DFT results

Sn4NbS8Se2 (space group P-3m1, trigonal), bromine-on-selenium substitution, 1 in 6 / HSE06+D3(BJ) (remark: doubtful: the cells may differ in a second way, such as a distortion that only some of them made, so their differences needn't come from the stated change) / substitution energy: -0.16 eV
K3TeH (space group Pm-3m, cubic), sulfur-on-tellurium substitution, 1 in 8 / DFT-LDA (remark: doubtful: it includes the strain energy of another functional's geometry) / substitution energy: 0.16 eV
Pt3Sc2Ca (space group P4/mmm, tetragonal), cobalt-on-platinum substitution (14-fold site), 1 in 12 / DFT-LDA (remark: doubtful: it includes the strain energy of another functional's geometry) / substitution energy: 1.79 eV
α-lead(IV) oxide, phosphorus-on-oxygen substitution, 1 in 16 / DFT-LDA / substitution energy: 2.56 eV
ordered GeS0.25Se0.75 (space group Pm, monoclinic), chlorine-on-sulfur substitution (site 1 of 2), 1 in 4 / r²SCAN+rVV10 / substitution energy: 0.55 eV
Zr6AlC4 (space group P21/m), Pb substituting for Al, 1 in 4 / HSE06 hybrid DFT / substitution energy: 0.19 eV
δ-Al3Ni2 (space group P-3m1), Bi substituting for Al (6-fold site), 1 in 18 / DFT-LDA (remark: doubtful: it includes the strain energy of another functional's geometry) / substitution energy: 2.53 eV
InPdMg5 (space group P4/mmm, tetragonal), cadmium-on-indium substitution, 1 in 4 / GGA-PBEsol / substitution energy: 0.22 eV
AgTi3S6 (space group P-31c, trigonal), phosphorus-on-sulfur substitution, 1 in 24 / r²SCAN+SOC (remark: doubtful: it includes the strain energy of another functional's geometry) / substitution energy: 1.57 eV
GaSc2YN4 (space group Pm, monoclinic), titanium-on-scandium substitution (site 2 of 2), 1 in 8 / r2SCAN meta-GGA / substitution energy: 1.17 eV
HfCr2CaO6 (space group R3, rhombohedral), tin-on-chromium substitution (site 1 of 2), 1 in 8 / vdW-DF (remark: doubtful: it includes the strain energy of another functional's geometry) / substitution energy: 3.57 eV
TiS (space group P63/mmc), Bi substituting for Ti, 1 in 18 / HSE06 hybrid DFT / substitution energy: 6.28 eV
In2GeSiO7 (space group Cm, monoclinic), titanium-on-indium substitution, 1 in 6 / PET-OMat-S (machine-learned potential) / substitution energy: -3.42 eV
chrome carbide (Cr3C2) (space group Cmcm, orthorhombic), tin-on-chromium substitution (site 1 of 2), 1 in 18 / OFR2 (remark: doubtful: it includes the strain energy of another functional's geometry) / substitution energy: 5.00 eV
Pt5Al (space group C2/m), Zn substituting for Pt (site 2 of 3), 1 in 30 / GGA-PBEsol / substitution energy: -0.72 eV
delafossite CuAlO2 (space group R-3m), Ga substituting for Al, 1 in 7 / r²SCAN+D3(BJ)-ATM (remark: doubtful: it includes the strain energy of another functional's geometry) / substitution energy: 3.22 eV
Ga4CuNi (space group Fmmm, orthorhombic), lithium-on-nickel substitution, 1 in 4 / MACE-MPA-0 (machine-learned potential) / substitution energy: 0.84 eV
ULiN2 (space group I4_1/amd, tetragonal), oxygen-on-nitrogen substitution, 1 in 16 / SevenNet-0 (machine-learned potential) / substitution energy: -2.49 eV
Cd3S2Te (space group Fdd2, orthorhombic), chlorine-on-sulfur substitution (site 3 of 3), 1 in 8 / GGA-PBEsol / substitution energy: 0.59 eV
In2YCsBr6 (space group R3, rhombohedral), iodine-on-bromine substitution (site 1 of 2), 1 in 18 / WC (remark: doubtful: it includes the strain energy of another functional's geometry) / substitution energy: 0.46 eV
In2CoTi6 (space group P-62m, hexagonal), lead-on-indium substitution, 1 in 6 / PET-MAD-S 1.6 (machine-learned potential) / substitution energy: 0.19 eV
chalcopyrite silver gallium diselenide (space group I-42d, tetragonal), cadmium-on-silver substitution, 1 in 10 / HSE06 hybrid DFT / substitution energy: 0.56 eV
Sc3Te2S2 (space group P-1, triclinic), bromine-on-sulfur substitution, 1 in 10 / GGA-PBEsol / substitution energy: 1.11 eV
ZrNb2Al (space group P4/mmm), Sn substituting for Al, 1 in 8 / r2SCAN meta-GGA / substitution energy: -0.11 eV